Within r²SCAN, titanium tantalum hydride (TiTaH₄) [P3m1, #156] is found to have a formation energy from the elements of -0.3 eV per atom.
Within optB86b-vdW, germanium arsenide [P2/m, #10] is found to have a formation energy from the elements of 0.0 eV per atom.
Within r²SCAN, CdTiB₂O₆ [P312, #149] is found to have a formation energy from the elements of -2.5 eV per atom.
LiBaLuS3 [C2/m] was studied in r²SCAN, where its formation energy from the elements equals -2.2 eV per atom.